Task: estimate the HISS + transition-state theory with r2SCAN prefactors result for oxygen vacancy (V_O) in amorphous indium gallium zinc oxide with In:Ga:Zn = 5:1:3 (168-atom model no. 5) (remark: a learned potential made the glass; not checked against measurements).
Answer: Ea from an Arrhenius fit of the defect diffusivity over 100–400 °C, charge state +2 1.30 eV and log10 of the diffusion pre-exponential factor D0 in cm²/s, charge state +2, 100 to 400 °C -2.5

Task: estimate the r2SCAN-D4//PBE0-D3(BJ) result for the gas-phase reaction BH2(iBu) → BH + isobutane (remark: not checked against measurements; the saddle lies below the separated products).
Answer: ΔH‡_298K for a single step 372.0 kJ mol⁻¹

Task: estimate the r2SCAN ΔSCF on r2SCAN+rVV10 geometries result for a surface Al atom (bonded to 3 O, and to N of the adsorbate; 0.3 Å above the adsorbate-free surface's top heavy atom) beside the adsorbed product of the step SiMe2(NMe2)2 → SiMe2(NMe2)* + NMe2* on clean α-Al2O3(0001) slab (at a coverage of 0.73/nm²) (remark: its lab check passed, but had no case like this; its calibration, in a metal, may not carry over; the product may have lower forms).
Answer: Al 2p3/2 BE (vs. E_vac of the adsorbate-free surface, one-point calibration to experiment) 78.20 eV

Task: estimate the HSE06 (partly with r2SCAN force constants) + T-matrix and Boltzmann transport result for a hydrogen interstitial in c-BAs (charge-neutral paramagnetic centers with 1 unpaired electron, N_def = 1×10^20 cm^-3) (remark: the same calculation in r2SCAN missed its lab check; leaves out scattering by the defect's spin or reorientation; from a small supercell, whose images affect the defect strongly; rough, as an atom is too loosely held to be harmonic).
Answer: 200 K lattice thermal conductivity 264 W m⁻¹ K⁻¹, 400 K lattice thermal conductivity 170 W m⁻¹ K⁻¹ and 600 K lattice thermal conductivity 135 W m⁻¹ K⁻¹

Task: estimate the r2SCAN result for Mg at the Σ7 (321)[-111] symmetric tilt grain boundary in bcc Mo (one Mo atom replaced by solute per 0.93 nm² of GB, 2.0 Å from the boundary plane) (remark: this method missed its lab check).
Answer: solute segregation energy, referenced to a substitutional site in bulk Mo (negative values favour segregation) -0.09 eV

Task: estimate the r2SCAN result for boron on the arsenic site in zincblende InAs (space group F-43m) (q = -2) (remark: the host's gap nearly or wholly closes in this functional).
Answer: longitudinal force constant ΦL(B–In) for the 4 In atoms nearest to B 6.9 eV/Å²

Q: What does HSE06+D3(BJ)//r2SCAN+rVV10 give for W_2 cluster on α-cristobalite SiO2(101) with 4.9 single silanols per nm² (adsorption only, no surface reaction) (remark: the same calculation in r2SCAN+rVV10 missed its lab check; may include a change of the surface itself; rests on an intact structure that is metastable against reacting with the surface)?
A: The energy of the heaped or upright form less the flat-lying form is -0.26 eV.

Task: estimate the LAK on r2SCAN geometries result for In2O3 in the Ia-3 structure with 3.12% substitution of In by Nb (9.5×10²⁰ cm⁻³) (periodically repeated neutral dopants, site with 6 O neighbors and point symmetry 2, r2SCAN lattice constants of the pristine host, no SOC) (remark: not checked against measurements; another form is close in energy, and other methods may prefer it).
Answer: band-unfolding weight on the Fermi surface 59 %, Nb character of the band at the Fermi surface 22 % and contribution of the replaced host atom to the band at the Fermi surface before doping 1.7 %

Task: estimate the r2SCAN result for a Ga atom (bonded to 4 O; 3.12 Å from the defect) at an O vacancy holding one H (charge +1; as H on metal; the missing O was bonded to 2 Ga and 1 Zn; nearest metals Ga at 1.8 Å, Zn at 2.3 Å, Ga at 2.3 Å, Zn at 3.1 Å and Ga at 3.1 Å) in amorphous In-Ga-Zn-O (In:Ga:Zn = 1:3:6) (remark: such values missed their lab check; a learned potential made the glass).
Answer: ⁷¹Ga quadrupolar coupling constant C_Q -13.4 MHz and asymmetry ηQ of the quadrupole coupling tensor 0.56

Task: estimate the r2SCAN+rVV10 result for a free-standing (111) slab of polar orthorhombic (Pca21) Hf0.5Zr0.5O2 with 5 cation layers (spontaneous polarization along c, Hf and Zr on alternating atomic planes, 2:1 F-for-O exchange, 4 O replaced per 45 Å² of each surface) (remark: not checked against measurements).
Answer: polar displacement ratio u_mid/u_bulk (mid-film component along u_bulk) 75 %, mid-film cation–anion polar displacement (in-plane magnitude) 0.221 Å and relative cation–anion displacement at the centre of the film (positive for cations shifted towards the positive surface) 0.061 Å

Task: estimate the HSE06 result for a manganese interstitial in orthorhombic zirconium oxide (ZrO2) (space group Pca21) (remark: this charge state isn't settled).
Answer: shortest Mn–O bond length, q = -1 1.95 Å and shortest Mn–O bond length, q = -2 1.93 Å

Q: What does r2SCAN on r2SCAN+rVV10 geometries give for the reaction Al-N + NH3 → Al-NH2 + H-N of one molecule with one Al-N bond in AlN in the amorphous state (arithmetic mean across 2 typical bonds) (remark: barely checked against measurements; a learned potential made the glass; probably about 0.2 eV too low, to judge by coupled cluster on molecules; the search is unsure in glasses with a metal; many such bonds gave no path; the molecule may have easier ways to react; at some sites the attacked bond doesn't fully break; at some sites it includes a lasting rearrangement of the glass)?
A: The transition-state energy relative to the gas-phase molecule and pristine glass is 3.86 eV.